Calculated properties

Formula, Symmetry, System, Theory, Remark, Result
trigonal AsBInN, "P3m1, No. 156", -, PBEsol, -, a 3.434 Å; lattice constant c 5.794 Å
indium antimonide, -, "(110) surface plane, 9.1 Å thick film", LDA, -, average distance from each atom to its closest neighbor 2.788 Å; slab thickness d between the centres of the outermost atoms 7.481 Å; minimum nearest-neighbour distance 2.776 Å
monoclinic ordered In0.5Al0.5N, "Cm, No. 8", "Si at the N position (SiN) (next to 3 Al and 1 In), +1% biaxial strain in the (10-10) plane (indexed on the ordered cell), 1 in 16", PBE+D3(BJ), doubtful: it includes the strain energy of another functional's geometry, substitution energy E_sub 4.26 eV
rock-salt cesium iodide, -, "(110) surface plane, 13.5 Å thick film", PBE+D3(BJ), doubtful: it includes the strain energy of another functional's geometry, surface energy γ 0.21 J/m2